Computed values

- amorphous InGaZnO₄ slab bearing 6.9 OH per square nanometer of surface, band of the O-H stretch of hydrogen-bonded OH bonded to Ga (one mode per cell) at the reacting site before the step O-HfCl3* + H2O → O-HfCl2(OH)* + HCl (earlier: HfCl4 binds at O-H and loses Cl as HCl), supercell cross-section 1.2 nm²: DFT-PBEsol (remark: not checked against measurements; one small patch, and a learned potential made the glass; other bonds also changed, which the equation doesn't show; rough, from few k-points) IIR per cell (in-plane, x + y) 640 km/mol
- (101)-oriented alpha-cristobalite SiO₂ with 4.9 Q3 Si-OH surface sites per nm², band of the bend of OH bonded to Hf (mixed with the torsion of OH bonded to Si; one mode per cell) at the reacting site after the step O-HfCl2(OH)* + H2O → O-HfCl(OH)2* + HCl (earlier: HfCl4 binds at O-H and loses Cl as HCl, then H2O replaces the grafted group's Cl with OH, releasing HCl), supercell cross-section 1.6 nm²: r2SCAN+rVV10 (remark: not checked against measurements; the product may have lower forms; less sure, as it couples to atoms that were held) IR band intensity per simulation cell (electric field along the surface normal) 7.1 km/mol
- β-Si3N4(0001) with 6.0 NH2 and 6.0 NH per nm², band of the Si-N stretch of NH2 bonded to Si (2 modes per cell) at the reacting site before the step N-H* + SiMe3Cl → N-SiMe2Cl* + CH4, 1.5 nm² cell: r2SCAN+rVV10 (remark: not checked against measurements) IR band intensity per simulation cell (electric field along the surface normal) 44 km/mol
- bare Mo(110), band of the antisymmetric deformation of CH3 bonded to Mo and Si (mixed with the umbrella of CH3 bonded to Mo and Si; the lower in wavenumber of 2 such; one mode per cell) at the reacting site after the step SiHMe3 → SiMe3* + H*, 1.1 nm² cell: r2SCAN+rVV10 (remark: not checked against measurements; the product may have lower forms) IR band intensity per simulation cell (electric field along the surface normal) 0.0 km/mol
- hydroxyl-terminated monoclinic HfO₂(-111) with 2.3 terminal and 2.3 bridged OH per nm², band of the Si-Cl stretch of Cl bonded to Si (mixed with the skeletal bend at Si bonded to three Cl and two O; one mode per cell) at the reacting site after the step O-H* + SiCl4 → O-SiCl3* + HCl, supercell cross-section 1.3 nm²: DFT-PBEsol (remark: not checked against measurements; the product may have lower forms; rough, from few k-points) IIR per cell (in-plane, x + y) 37 km/mol